With ωB97M-V//r2SCAN+rVV10, we obtain for WCl5 adsorbed on hydroxylated hexagonal La2O3(0001), with 10.0 OH per nm² (coverage 0.83 per nm², intact) (remark: not checked against measurements; one of several forms of this termination; the surface is metastable, as it has a lower form; a bond of the surface opens) a binding energy to the surface (negative if bound) of -4.88 eV.
With rev-vdW-DF2, we obtain for the reaction H2O* → OH* + H* on Mo(110) (remark: this method missed its lab check) an Ea from the adsorbed reactant of 0.37 eV and a transition-state energy relative to the gas-phase reactant of -0.31 eV.
Calculations on Al on Zr's site next to a vacancy of O in monoclinic ZrO2 [P21/c] (in its lowest form at each charge) with HSE06 (remark: the supercell may bias an open shell's anisotropy; a doubtful electronic state; not checked against measurements) yield a defect level E(+1/0) − Ev, hydrostatic strain with ΔV/V₀ = -1.5% of 4.274 eV, a defect level E(+1/0) − Ev, hydrostatic strain with ΔV/V₀ = +1.5% of 4.261 eV, an ε(+1/0) − E_VBM at -2% biaxial (001) strain of 4.422 eV, an ε(+1/0) − E_VBM at +2% biaxial (001) strain of 4.172 eV, a CTL (+1/0) referenced to the valence band edge at -1% strain, uniaxial loading along [100] of 4.286 eV and a CTL (+1/0) referenced to the valence band edge at +1% strain, uniaxial loading along [100] of 4.228 eV.
With rev-vdW-DF2, we obtain for an adlayer of atomic F on Si-terminated PtSi(011) (axes b < a < c) (1.58 nm² cell) (remark: not checked against measurements; the surface itself rearranges; lies above a mixture of thinner and denser layers in rev-vdW-DF2; may be far too high, as forms that rebuild the surface were set aside) an E_form per adsorbate (mean, 7.6 nm⁻², F2(g) reference) of -4.10 eV.
Calculations on formation of rearranged CH2CH2OH⁺ from HOCH2CH2OH by electron impact in the gas phase (other products: OH + 2e⁻) (parent molecule: ethylene glycol) with PBE0-D3(BJ)//ωB97X-D3(BJ) yield a thermochemical threshold at 0 K of 10.33 eV.
Calculations on a free-standing (110) slab, 0.57 nm thick, of CuAl2 [No. 140] (5 atomic planes, both surfaces truncated at the Al plane 1.35 Å above the next Al plane) with RPBE on rescaled r2SCAN geometries yield a g(EF), electronic density of states per atom at the Fermi level of 0.603 states/(eV atom).
With r2SCAN, we obtain for the cobalt-containing Σ = 3 (111)[1-10] symmetrical tilt (coherent twin) boundary in face-centred cubic Cu (GB solute coverage = 1.51 atoms nm⁻²) (remark: this method missed its lab check; the solute's site lies off the boundary plane) a segregation energy at the most stable site, relative to the most stable site in bulk Cu (negative = bound) of 0.01 eV.
With PBEsol, we obtain for an ordered alloy with Ga on 1 of 8 Al sites in AlN [P63mc] (wurtzite structure, neutral Al7GaN8 cell of symmetry P3m1) a lattice constant a_avg expressed for the parent unit cell of 3.122 Å and a c_avg (host-cell basis) of 5.016 Å.
With RPBE//rev-vdW-DF2, we obtain for the (130) surface of ScSi [Cmcm] (outer planes as cut: Si/Si/Sc/Sc at depths of 0.0/1.3/1.7/2.1 Å, axes: 4.0 × 9.9 × 3.7 Å) (remark: not checked against measurements) a work function φ of 5.02 eV.
Calculations on an isolated system of one neutral chlorine atom and one neutral rubidium atom (classical trajectories on the repulsive branch of the lowest potential curve found, at the stated c.m. energy) with scalar-relativistic Hartree-Fock (remark: not checked against measurements) yield a diffusion cross section at 100 eV of 4.34 Å², a diffusion cross section at 300 eV of 2.49 Å², a diffusion cross section at 1000 eV of 1.17 Å² and a diffusion cross section at 3000 eV of 0.555 Å².
With r2SCAN, we obtain for polar orthorhombic (Pca21) HfO2 with Al on 6.25% of the cation sites and compensating vacancies on 1.56% of the O sites ((001) film at -3% biaxial strain, one quasi-random Hf30Al2O63 cell, uniform polarization reversal with oxygen crossing the cation planes, through Pbcm) (remark: not checked against measurements) a polarisation switching barrier of 128.9 meV per formula unit, an energy difference between the reversed and initial states at fixed dopant positions of 16.1 meV per formula unit and a switched charge density along c divided by two (Ps) of 67.4 μC/cm².
With r2SCAN ΔSCF on r2SCAN+rVV10 geometries, we obtain for a surface Al atom (bonded to 6 Ni and 2 Al, and to O of the adsorbate; 0.2 Å above the adsorbate-free surface's top heavy atom) beside intact adsorbed acetic acid on bare, unpassivated (110) NiAl (1.08 nm⁻² coverage) (remark: its lab check passed, but had no case like this; at best metastable, as a reacted form is lower) an Al 2p3/2 core-level shift with respect to the substrate line of 0.51 eV, an Al 2p3/2 BE shift from the substrate line (initial-state part only) of 0.57 eV and a ΔBE_final(Al 2p3/2) vs. substrate peak of -0.06 eV.
Calculations on the gas-phase reaction Al(nacnac)3 → Al(nacnac)2 + nacnac (nacnac: N,N'-dimethyl-2,4-pentanediiminato) with a collision-limit estimate on PBE0-D3(BJ) (remark: not checked against measurements) yield a log10 k∞ (s⁻¹), upper bound, 200 °C of -9.0, a log10 k∞ (s⁻¹), upper bound, 300 °C of -3.4 and a log10 k∞ (s⁻¹), upper bound, 400 °C of 0.6.
Calculations on the gas-phase reaction Pt(MeCp)(CH3)3 → Pt(CH3)2 + cyclo[C(CH3)CH(CH3)CHCHCH] with RPBE//PBE0-D3(BJ) (remark: not checked against measurements) yield a ΔrH(298 K) of 62.8 kJ/mol.
Calculations on Ga0.75Sc0.25N (wurtzite), La content 4.17% of cation sites (zero stress, one Ga34Sc12La2N48 special quasirandom structure (SQS)) with r2SCAN (remark: the same calculation in r2SCAN+rVV10 missed its lab check) yield an εxx^∞ (x ⊥ c) of 5.87 and an electronic dielectric constant along [0001] of 5.96.
With r2SCAN + Boltzmann transport with a constant mean free path, we obtain for fcc La [Fm-3m] (r2SCAN structure) (remark: not checked against measurements; the structure isn't fully relaxed; the lattice has imaginary phonons at 295 K in one or more functionals) a Δρ⊥/ρ0 (orbital, averaged over three axes, Bλ = 100 T·nm) of 1.2 %, a Δρ⊥/ρ0 (orbital, averaged over three axes, Bλ = 1000 T·nm) of 33 %, an ordinary (orbital) longitudinal magnetoresistance averaged over three axes at a field–mean-free-path product of 100 T nm of 0.76 % and an ordinary (orbital) longitudinal magnetoresistance averaged over three axes at a field–mean-free-path product of 1000 T nm of 19 %.
Calculations on the etch step CF3I(g) → CF3 (on 1 O) + I (on 2 Zn) (CF3I breaking its C-I bond) on unpassivated surface of amorphous InGaZnO4 (1.16 nm² slab model) with r2SCAN+rVV10 (remark: one patch of a glass that a learned potential made) yield a scissile I–C bond length in the transition structure of 2.91 Å.
Calculations on GaN (wurtzite), B content 8.33% of cation sites ((0001) film, equibiaxial strain +3%, one SQS realization, cell contents Ga44B4N48) with LDA (remark: not checked against measurements) yield a cell length a of 3.194 Å and a c-axis lattice parameter of 4.985 Å.
With r2SCAN+rVV10//rev-vdW-DF2, we obtain for solid In(C9H19N)(C3HF6O)3 (C9H19N has SMILES CC1(C)CCCC(C)(C)N1, C3HF6O has SMILES [O-]C(C(F)(F)F)C(F)(F)F) (molecular crystal, sp. gr. P21/c, Z(primitive) = 4) (remark: the same calculation in rev-vdW-DF2 missed its lab check on differences between like compounds) an E_sub (no ZPE or thermal corrections) of 162.8 kJ/mol and a Δ_subH at 298 K of 157.8 kJ/mol.
Calculations on the H_i–H_i pair in Si-I (charge 0, atom: Si with 4 Si at 2.35 to 2.39 Å, 2.2 Å from the defect) with HSE06 ΔSCF on r2SCAN geometries (remark: such values missed their lab check; one k-point can split like atoms by about 0.3 eV; the frozen core may make Si's shifts 10 to 20% too large) yield a Si 2p core-level binding energy shift from the defect-free crystal of 0.06 eV.
Calculations on HCOOH adsorbate on a substrate-free WSe2 monolayer (0.66 intact molecules per nm²) with r2SCAN+rVV10 yield an E_def,surf of 0.00 eV, a ΔE_def of the adsorbate of 0.00 eV, an interaction energy of the deformed adsorbate and surface of -0.25 eV, a nonlocal dispersion component of E_ads of -0.14 eV, a change in vibrational zero-point energy (ZPE) due to adsorption of 0.01 eV and a maximum harmonic frequency of the adsorbate of 3576 cm-1.
Calculations on a single Cu adatom on free-standing pristine graphene under 6% biaxial tensile strain (transition state for permeation through the layer) with r2SCAN+rVV10 yield an absolute out-of-plane displacement from the sheet mid-plane of 0.54 Å, a q_Bader(Cu) of 0.75 e, a nearest-neighbor Cu–C distance of 1.91 Å and an energy penalty for distorting the sheet of 6.78 eV.
With PBE0-D3(BJ)//ωB97X-D3(BJ), we obtain for the gas-phase dissociative ionization e⁻ + CoCl2(OH2) → CoCl2 + H2O⁺ + 2 e⁻ (remark: not checked against measurements) a thermochemical threshold at 0 K of 13.10 eV.
With CCSD(T)//ωB97X-D3(BJ), we obtain for dissociative electron capture by gaseous TeO2(OH) to give TeO(OH) + O⁻ (remark: not checked against measurements) a thermochemical threshold at 0 K of 1.15 eV.
Calculations on AlN (wurtzite), Sc content 16.7% of cation sites (zero stress, one Al40Sc8N48 special quasirandom structure (SQS)) with LDA (remark: the same calculation in r2SCAN+rVV10 missed its lab check) yield a k_t² of 14.9 %.
Calculations on oxygen vacancy in 2:1:1 amorphous In-Ga-Zn oxide (In:Ga:Zn cation ratio) (171-atom model no. 8) with HSE06 (relaxed in HSE06) + transition-state theory with r2SCAN prefactors (remark: a learned potential made the glass; not checked against measurements) yield a defect diffusivity at 100 °C in charge state +2, as log10(D in cm²/s) of -23.4, a defect diffusivity at 200 °C in charge state +2, as log10(D in cm²/s) of -18.9, a defect diffusivity at 300 °C in charge state +2, as log10(D in cm²/s) of -16.0 and a defect diffusivity at 400 °C in charge state +2, as log10(D in cm²/s) of -13.9.
With HSE06, we obtain for Hf2SnC MAX phase [No. 194] (DFT-r2SCAN optimised crystal structure) a ρλ along the a axis at constant λ of 11.7 ×10⁻¹⁶ Ω m², a (ρ₀λ)_c, constant mean free path of 23.0 ×10⁻¹⁶ Ω m² and a constant-mean-free-path ρλ (harmonic mean over the three principal axes) of 14.0 ×10⁻¹⁶ Ω m².
Calculations on electron-attachment-induced dissociation of gaseous HfS into S⁻ and a neutral hafnium atom with B2GP-PLYP-D3(BJ)//ωB97X-D3(BJ) (remark: not checked against measurements; includes a large, rough spin-orbit shift; an atom's spin-orbit lowering may be too small) yield a thermochemical threshold at 0 K of 4.10 eV.
Calculations on (CH3)2NNH2 adsorbed on the Rh (111) facet with detailed balance with unit sticking on rev-vdW-DF2 (remark: this method missed its lab check on binding energies) yield a log10 of the thermal desorption rate constant k_des in s⁻¹ at 200 °C of 0.6, a log10 of the thermal desorption rate constant k_des in s⁻¹ at 300 °C of 3.6 and a log10 of the thermal desorption rate constant k_des in s⁻¹ at 400 °C of 5.6.
Calculations on dissociative electron capture by gaseous ReBr3 to give ReBr2 + Br⁻ with PBE0-D3(BJ)//ωB97X-D3(BJ) (remark: not checked against measurements) yield a thermochemical threshold at 0 K of -0.48 eV.
Calculations on the aqueous complexation reaction [Hf(OH)6]²⁻ + C4H6O6 = [Hf(C4H3O6)(OH)3(H2O)]²⁻ + 2 H2O (ligand, in any protonation state: L-tartrate) with r2SCAN-D4/SMD//B3LYP-D4 with 12 explicit outer waters (remark: not checked against measurements, and ωB97M-V/SMD's mean absolute error on binding constants is 1.8 log units; a structure keeps a stray imaginary mode) yield a logarithm of the equilibrium constant (log_10 K) at 25 °C of 15.5.
With harmonic transition-state theory on RPBE//rev-vdW-DF2, we obtain for the reaction SiF2I2* → SiFI2* + F* on Si-terminated C54-TiSi2(111) (remark: a lower path, on which other bonds change too, may exist; only an estimate, as no saddle converged) a log10 kb (s⁻¹ per site, unit coverages) at 300 °C of 0.0 and a log10 of the reaction probability per gas-surface collision at 300 °C of -15.8.